Calculated properties

## HfO2: polar orthorhombic HfO2 with 1 Al, 1 La and 1 O added, and 2 Hf removed, in charge state −2, structure 71be2e
PBEsol results
energy referenced to the starting point: -0.25 eV

## GaN: GaN with 1 C and 1 Mg added, and 2 Ga and 1 N removed, in charge state −2, structure fcbf76
PBEsol results
energy referenced to the starting point: -0.40 eV

## Si: silicon with 2 O and 1 Si added, structure b895a3
PBEsol results
energy referenced to the starting point: -0.43 eV

## MgO: MgO with 1 B and 2 H added, and 1 Mg removed, in charge state +1, structure 260bcf
PBEsol results
energy referenced to the starting point: -3.44 eV

## Al2O3: the α-Al2O3(0001) surface with 1 O and 3 H added, structure f67b8b
PBEsol results
energy referenced to the starting point: -1.10 eV

## C: diamond with 1 N, 2 Si and 1 H added, and 4 C removed, in charge state −1, structure c3bad8
PBEsol results
energy referenced to the starting point: -0.11 eV

## SiO2: α-quartz with 1 B, 2 O and 1 H added, structure e8d3cc
PBEsol results
energy referenced to the starting point: -0.35 eV

## TiN: the TiN(001) surface with 3 O added, structure 1fcab8
r²SCAN results
energy referenced to the starting point: -4.34 eV

## BN: monolayer hexagonal BN with 1 C, 1 O and 1 H added, and 1 B and 2 N removed, structure e8d53d
PBEsol results
energy referenced to the starting point: -1.50 eV

## SiC: 4H-SiC with 2 Al and 1 C added, and 3 Si removed, in charge state −2, structure f1a69f
PBEsol results
energy referenced to the starting point: -0.06 eV

## ZrO2: monoclinic ZrO2 with 1 C and 1 Y added, and 1 Zr removed, in charge state −1, structure 1e742b
PBEsol results
energy referenced to the starting point: -0.48 eV

## MoTe2: monolayer MoTe2 with 1 N, 1 O and 1 H added, and 1 Mo removed, structure a62188
PBEsol results
energy referenced to the starting point: -2.88 eV